crystal  symmetry  case  functional  remark  result
AlB2-type HfB₂  -  -  DFT (PBEsol)  -  average DOS within approximately ±0.2 eV of the Fermi level 0.103 states/eV per atom
Ta-Mo-Fe compound TaMoFe₄  -  (10-10) film, about 8 Å thick  r2SCAN meta-GGA  doubtful  average DOS within approximately ±0.2 eV of the Fermi level 1.014 states/eV per atom; degree of spin polarisation around EF -7.52 %; highest spin magnetic moment among all atomic sites 2.810 Bohr magnetons
Nb-Rh compound NbRh₈  I4/mmm, No. 139  (001) surface, 7.6 Å film  r2SCAN meta-GGA  -  average DOS within approximately ±0.2 eV of the Fermi level 1.480 states/eV per atom
V2Ni3  Cmcm  -  r²SCAN+rVV10  -  average DOS within approximately ±0.2 eV of the Fermi level 0.826 states/eV per atom; degree of spin polarisation around EF 6.09 %; highest spin magnetic moment among all atomic sites 0.734 Bohr magnetons
FeSi₂ (iron silicide)  P4/mmm, No. 123  (110) surface, 11.4 Å film  DFT (PBEsol)  -  average DOS within approximately ±0.2 eV of the Fermi level 0.392 states/eV per atom
V-Au compound V₃Au₂  I4/mmm, No. 139  -  DFT (PBEsol)  -  average DOS within approximately ±0.2 eV of the Fermi level 0.795 states/eV per atom; Hill-averaged shear modulus GH 58.13 GPa; aggregate Young's modulus Y (VRH) 158.6 GPa; elastic stiffness constant C11 269.1 GPa; elastic stiffness constant C12 146.5 GPa; elastic stiffness constant C13 171.6 GPa
Ru-Ni-Cu compound RuNi₂Cu₂  R3̄m, No. 166  (112̄0) surface, 7.7 Å film  DFT (PBEsol)  -  average DOS within approximately ±0.2 eV of the Fermi level 1.212 states/eV per atom
Mn₂AlSi (manganese aluminum silicide)  I4/mmm, No. 139  (100) surface, 3.7 Å film  DFT (PBEsol)  doubtful  average DOS within approximately ±0.2 eV of the Fermi level 0.503 states/eV per atom; degree of spin polarisation around EF 30.86 %